clean GaN(000-1)-(2×2) with Ga adatoms, neutral Ge atom on Ga's site, cell cross-section 1.05 nm² parallel to the surface by HSE06-D3(BJ)//r²SCAN+rVV10 (remark: r2SCAN+rVV10 missed its lab check; the polar slab has an unscreened field; the reference has a trapped carrier, so it depends on that one's depth) -> energy change on moving the atom from the sixth atomic layer into an adatom's place, negative if favourable 0.26 eV, segregation energy from the sixth atomic layer to the second atomic layer, negative if favourable -0.60 eV, segregation energy from layer 6 to layer 4, negative if favorable -0.10 eV
clean germanium (111) surface with a 2×2 array of adatoms, neutral Sn atom on Ge's site, cell cross-section 1.66 nm² parallel to the surface by RPBE//r²SCAN+rVV10 (remark: r2SCAN+rVV10 missed its lab check) -> energy change on moving the atom from the sixth atomic layer into an adatom's place, negative if favourable -0.68 eV, segregation energy from the sixth atomic layer to the top atomic layer (a site that bears an adatom), negative if favourable -0.29 eV, sixth-to-top-layer segregation energy for the threefold site, negative if favorable -0.28 eV, segregation energy from the sixth atomic layer to the second atomic layer, negative if favourable -0.26 eV, segregation energy from the 6th to the 3rd atomic layer, negative if favorable -0.10 eV
clean GaN(000-1)-2×2 with Ga adatoms, neutral Sn atom on Ga's site, 1.05 nm² cell by r²SCAN+rVV10 (remark: this method missed its lab check; the polar slab has an unscreened field; the reference has a trapped carrier, so it depends on that one's depth) -> energy change on moving the atom from the sixth atomic layer into an adatom's place, negative if favourable -1.33 eV, segregation energy from the sixth atomic layer to the second atomic layer, negative if favourable -0.70 eV, segregation energy from layer 6 to layer 4, negative if favorable -0.20 eV
clean AlN(000-1)-(2×2) with Al adatoms, neutral Sc atom on Al's site, cell cross-section 1.00 nm² parallel to the surface by rev-vdW-DF2//r²SCAN+rVV10 (remark: r2SCAN+rVV10 missed its lab check) -> energy change on moving the atom from the sixth atomic layer into an adatom's place, negative if favourable -1.85 eV, segregation energy from the sixth atomic layer to the second atomic layer, negative if favourable -1.31 eV, segregation energy from layer 6 to layer 4, negative if favorable -0.02 eV
H-passivated GaN(0001) (2×2) surface with N adatoms, neutral Sb atom on N's site, cell cross-section 1.05 nm² parallel to the surface by RPBE//r²SCAN+rVV10 (remark: r2SCAN+rVV10 missed its lab check; includes a rearrangement of the surface) -> energy change on moving the atom from the sixth atomic layer into an adatom's place, negative if favourable -5.72 eV, segregation energy from the sixth atomic layer to the second atomic layer, negative if favourable -6.53 eV, segregation energy from layer 6 to layer 4, negative if favorable -0.50 eV